First-principles data

r2SCAN gives C54 TiGe2 ((001) in-plane biaxial strain of -2.25%) a d_max from Ge to its first coordination shell of 2.838 Å and an out-of-plane strain normal to (001) of 1.067 %.

PBE gives ZrGeSi4N8 [#6] (uniaxially strained by +1% along [001]) a d_max from Ge to its first coordination shell of 1.910 Å and a mean transverse strain ε_trans of -0.299 %.

PBE gives Y2GeSiO7 [#8] ((010) in-plane biaxial strain of -0.5%) a d_max from Ge to its first coordination shell of 1.763 Å and an out-of-plane strain normal to (010) of 0.547 %.

r2SCAN predicts that Pt4Pd2GeSi2 [#71] (uniaxially strained by +1.5% along [010]) has a d_max from Ge to its first coordination shell of 2.561 Å and a mean transverse strain ε_trans of -0.611 %.

PBEsol predicts that ordered Ni2Ge0.5Si0.5 [#31] (uniaxially strained by +1% along [010]) has a d_max from Ge to its first coordination shell of 2.725 Å and a mean transverse strain ε_trans of -0.315 %.

PBEsol gives Mg2CdGe3O6 [#8] (at a pressure of 3 GPa) a d_max from Ge to its first coordination shell of 2.132 Å and a volume change of -6.847 %.

PBEsol predicts that Na2MgGeO4 [#12] ((001) in-plane biaxial strain of +3%) has a d_max from Ge to its first coordination shell of 2.033 Å and an out-of-plane strain normal to (001) of -1.205 %.

PBEsol gives Rb2GeSe3 [#12] ((001) in-plane biaxial strain of -1.5%) a d_max from Ge to its first coordination shell of 2.440 Å and an out-of-plane strain normal to (001) of 0.965 %.

PBEsol gives PdNiGe2 [Pmn21] (+2.4% uniaxial strain along [010]) a d_max from Ge to its first coordination shell of 2.897 Å and a mean transverse strain ε_trans of -0.990 %.

PBEsol predicts that PbGeCSi [#6] ((001) in-plane biaxial strain of +1.5%) has a d_max from Ge to its first coordination shell of 2.501 Å and an out-of-plane strain normal to (001) of -0.554 %.

r2SCAN gives Ge3Si5 [Amm2] (+1.5% biaxial strain in the (001) plane) a d_max from Ge to its first coordination shell of 2.421 Å and an out-of-plane strain normal to (001) of -1.085 %.

PBEsol gives ordered PbGe0.5Si0.5O4 [#35] ((010) in-plane biaxial strain of +1.5%) a d_max from Ge to its first coordination shell of 2.019 Å and an out-of-plane strain normal to (010) of -0.578 %.

r2SCAN predicts that ordered Ge0.25Si0.75 [#63] (uniaxially strained by +1.5% along [001]) has a d_max from Ge to its first coordination shell of 2.407 Å and a mean transverse strain ε_trans of -0.293 %.

PBEsol gives ordered PdGe0.5Si0.5 [#4] ((001) in-plane biaxial strain of -0.8%) a d_max from Ge to its first coordination shell of 3.363 Å and an out-of-plane strain normal to (001) of 1.702 %.

PBEsol predicts that ordered NiGe0.5Si0.5 [#31] ((001) in-plane biaxial strain of +1%) has a d_max from Ge to its first coordination shell of 2.775 Å and an out-of-plane strain normal to (001) of -1.122 %.

PBE predicts that CoPt3GeSi3 [Pm] (+0.75% uniaxial strain along [100]) has a d_max from Ge to its first coordination shell of 2.672 Å and a mean transverse strain ε_trans of -0.265 %.

PBE predicts that ordered PdNiGe0.5Si1.5 [#6] (uniaxially strained by +0.75% along [001]) has a d_max from Ge to its first coordination shell of 2.684 Å and a mean transverse strain ε_trans of -0.266 %.

r2SCAN gives GeSi3C3Sn [#8] ((100) in-plane biaxial strain of +1%) a d_max from Ge to its first coordination shell of 2.501 Å and an out-of-plane strain normal to (100) of -0.273 %.

PBEsol predicts that ordered Sn0.25Ge0.75O2 [#65] (uniaxially strained by -1.2% along [010]) has a d_max from Ge to its first coordination shell of 1.936 Å and a mean transverse strain ε_trans of 0.125 %.

PBE gives GeSiCSn [Pmm2] (at 16 GPa) a d_max from Ge to its first coordination shell of 2.600 Å and a volume change of -12.82 %.

PBEsol gives CoPdNi2Ge4 [Pm] (-3.6% biaxial strain in the (001) plane) a d_max from Ge to its first coordination shell of 2.709 Å and an out-of-plane strain normal to (001) of 4.459 %.

r2SCAN predicts that Ni4SiGe3 [Pm] (-2% uniaxial strain along [010]) has a d_max from Ge to its first coordination shell of 2.783 Å and a mean transverse strain ε_trans of 0.773 %.

PBE gives ordered W0.5Mo0.5Ge0.5Si1.5 [#38] (uniaxially strained by -1.5% along [010]) a d_max from Ge to its first coordination shell of 2.679 Å and a mean transverse strain ε_trans of 0.221 %.

rev-vdW-DF2 gives Sn2Ge2SSe3 [Pm] (-2.4% uniaxial strain along [100]) a d_max from Ge to its first coordination shell of 2.663 Å and a mean transverse strain ε_trans of 0.717 %.

PBEsol gives Ge5Si9 [Imm2] a d_max from Ge to its first coordination shell of 2.429 Å.

rev-vdW-DF2 gives Ge3SO6 [Cmcm] a d_max from Ge to its first coordination shell of 2.246 Å.

rev-vdW-DF2 predicts that ordered GeS0.25Se0.75 [#6] ((001) in-plane biaxial strain of -2.4%) has a d_max from Ge to its first coordination shell of 2.614 Å and an out-of-plane strain normal to (001) of 0.795 %.

PBE predicts that MnP-type PdGe (uniaxially strained by -0.5% along [100]) has a d_max from Ge to its first coordination shell of 2.979 Å and a mean transverse strain ε_trans of 0.219 %.

PBEsol predicts that ordered Sn0.5Ge0.25Si0.25O2 [#65] (uniaxially strained by +1.2% along [001]) has a d_max from Ge to its first coordination shell of 1.977 Å and a mean transverse strain ε_trans of -0.401 %.

r2SCAN predicts that ordered W0.75Mo0.25Ge0.25Si1.75 [#8] ((001) in-plane biaxial strain of +1.2%) has a d_max from Ge to its first coordination shell of 2.698 Å and an out-of-plane strain normal to (001) of -0.517 %.

PBE predicts that ordered Sn0.5Ge0.5OS [#65] (at a pressure of 12 GPa) has a d_max from Ge to its first coordination shell of 1.938 Å and a volume change of -9.167 %.

PBE gives ordered Ge0.25Si0.75O2 [#12] ((010) in-plane biaxial strain of +2.25%) a d_max from Ge to its first coordination shell of 1.984 Å.